Calculations on AlCa2Ba (P4/mmm) with PBEsol yield an elastic Debye temperature of 222.8 K.

With HSE06, we obtain for MnCrB2 (Amm2) (remark: without LO-TO splitting) a top optical phonon of 744 cm-1.

Calculations on RaP2O6 (P-31m) with LDA (remark: doubtful) yield a hole mass (harmonic mean over directions) of 2.861 m_e.

With HSE06, we obtain for La3Ca (P-6m2) (lattice fixed to that of CaY3) a density of states within about 0.2 eV of the Fermi level of 1.259 states/eV per atom.